Simulation summary

We ran GGA-PBEsol on an ordered alloy with Ge on 1 of 8 Ga sites in GaAs in F-43m (neutral Ga7GeAs8 cell of symmetry F-43m) and found that its average lattice parameter a referred to the host unit cell is 5.695 angstrom. We ran GGA-PBEsol on an ordered substitutional alloy with In occupying 1/6 of the Ga sites in gallium nitride (GaN) in P6_3mc (B4 parent lattice, cell formula Ga5InN6, cell symmetry P31m, total charge 0) and found that its average lattice parameter a referred to the host unit cell is 3.244 angstrom and its average lattice constant ⟨c⟩ in terms of the host cell is 5.269 angstrom.